{"compound": "Sc5Se4S", "space_group": "I4/m", "method": "HISS+SOC", "calculated electronic band gap [eV]": 0.0}
{"compound": "ordered CdS₀.₇₅Te₀.₂₅", "space_group": "Cm", "method": "PBE0", "calculated electronic band gap [eV]": 1.3}
{"compound": "Pt₂Rh", "space_group": "I4₁/amd", "method": "HISS", "calculated electronic band gap [eV]": 0.0}
{"compound": "Ga₄HgSb₄Te", "space_group": "R3m", "method": "HSE", "calculated electronic band gap [eV]": 0.5}
{"compound": "AuPtHf₂", "system": "film with its surfaces parallel to the (001) planes, thickness t ≈ 13 Å (ordered-cell indices), Zr substitution at the outermost Hf sites", "method": "r²SCAN", "calculated electronic band gap [eV]": 0.0}
{"compound": "CaPdSeO6", "space_group": "P312", "system": "(11-20) surface, 5.0 Å film", "method": "HISS", "calculated electronic band gap [eV]": 3.2}
{"compound": "Y3AlSe2", "space_group": "Immm", "method": "r²SCAN", "calculated electronic band gap [eV]": 0.0}
{"compound": "Ga₂CoRu", "space_group": "Fm3̄m", "system": "(1 1 0) surface plane, 10.3 Å thick film", "method": "HSE12s", "calculated electronic band gap [eV]": 0.0}
{"compound": "Ba2Pb", "space_group": "Pnma", "system": "(001) surface, 5.3 Å film", "method": "GGA-PBEsol", "calculated electronic band gap [eV]": 0.0}
{"compound": "Pd₄BaGe₄", "space_group": "I4/m", "system": "(0 0 1) surface plane, 4.8 Å thick film", "method": "SCAN+rVV10", "calculated electronic band gap [eV]": 0.0}
{"compound": "SrAsO₃", "space_group": "C2/m", "method": "GGA-PBEsol", "calculated electronic band gap [eV]": 0.5}
{"compound": "HgK₂Te₂", "space_group": "C2/m", "system": "(0 1 0) surface plane, 14.1 Å thick film", "method": "HISS", "calculated electronic band gap [eV]": 2.7}